compound	symmetry	system	functional	long-time d-shell moment in the paramagnet (maximum over sites) [μ_B]	largest instantaneous d-shell magnetic moment [μ_B]	quasiparticle mass enhancement 1/Z
hexagonal Cr2WMoN4 (chromium tungsten molybdenum nitride)	#187	(11-20)-oriented surface, 7.0 Å film	PBEsol+DMFT	1.398	2.393	2.146
orthorhombic TaNbZn6 intermetallic	#25	-	PBEsol+DMFT	0.178	1.757	1.056